First-principles data

crystal  space group  method  E_form [eV atom⁻¹]
In2Ga2SSe3  Pm  r2SCAN+D4  -0.68
MgSrNF  R3m  r²SCAN  -1.88